Calculated properties

SrTiO₃ in the amorphous state, reaction Sr-O + H2O → Sr-OH + H-O of one molecule with one Sr-O bond, at one 2.76 Å bond picked for a low transition state, with the attacked Sr bonded to 7 O, and the leaving O to 2 Ti and 2 Sr at angles of 93°, 95° and 135° to the bond, with the molecule beside it, before it reacts by r²SCAN+rVV10 (remark: a learned potential made the glass; other bonds change too) => QTAIM charge of the attacked Sr center 1.65 e, Bader effective charge of the departing O atom -1.34 e, Bader charge on the O atom of the molecule -1.35 e, q_Bader(transferred H) 0.62 e